Calculated properties

We ran DFT-PBEsol on a (010) slab of monoclinic HgTe6Zn5 [Cm] (thickness t = 13.0 Å) and found that its EA is 3.7 eV.
When a (110)-cut slab of Ca (approx. thickness 14 Å, Sr instead of the outermost Ca) is calculated with DFT-PBEsol, the D(E) averaged from about 0.2 eV below to about 0.2 eV above E_F is 1.438 states/eV per atom.
When the (001) surface of Ni3Al4 [C2/m] (13.7 Å film) is calculated with AM05 (remark: doubtful: it includes the strain energy of another functional's geometry), the specific surface energy is 1.7 J/m².
We ran DFT (LDA) on monoclinic Hf2Se5TeZr [Cm] (remark: doubtful: it includes the strain energy of another functional's geometry) and found that its formation energy is -1.3 eV/atom.
We ran DFT-PBEsol on tetragonal ordered In0.5Ga0.5Te [I4/mcm] and found that its V/N is 29 Å³ per atom.
We ran rVV10 on the Va_Se[0] defect (site 4 of 4) in triclinic MnSb2Se4 [P-1] (28-atom supercell) (remark: not the ground state) and found that its D(E) averaged from about 0.4 eV below to about 0.4 eV above E_F is 0.222 states/eV per atom, its total magnetization of the cell is 19.59 Bohr magnetons and its highest spin moment of any atom is 4.174 Bohr magnetons.
We ran DFT-PBE on a (110) slab of tetragonal ordered W0.5Mo0.5 [P4/mmm] (thickness t = 4.5 Å) and found that its mean nearest-neighbour (NN) spacing is 2.578 Å, its geometric slab thickness excluding atomic radii is 2.122 Å and its shortest nearest-neighbor distance is 2.568 Å.
We ran r²SCAN+rVV10 on a sheet of SnF4 [I4/mmm] (2 layers) and found that its VBM depth below vacuum is 11.3 eV.
We ran DFT-PBE on the (11-20) surface of VSiC2 [P3m1] (4.7 Å film) and found that its workfunction is 4.4 eV.
We ran PBE+D3(BJ) on a sheet of CdSbSe3 [C2/m] (2 layers) (remark: doubtful: the cells may differ in a second way, such as a distortion that only some of them made, so their differences needn't come from the stated change) and found that its cleavage energy is 0.3 J/m².
We ran rSCAN on cubic AlP and found that its V/N is 20 Å³ per atom.
We ran DFT (r2SCAN) on the Al_Sn defect in rhombohedral O3SnSr [R-3] (1 of 6 replaced) and found that its unit-cell parameter a is 5.576 Å, its unit cell dimension c is 16.10 Å, its average nearest-neighbor distance at the 6-coordinate dopant site is 1.965 Å and its atomic volume change ΔΩ/Ω_0 is -2.360 %.